DFT results

Calculations on HI adsorbed on Mo(110) precovered with 8.9 Cl per nm² (1.12 nm² cell) with rev-vdW-DF2 yield an iodine–hydrogen bond length in the adsorbate of 1.63 Å.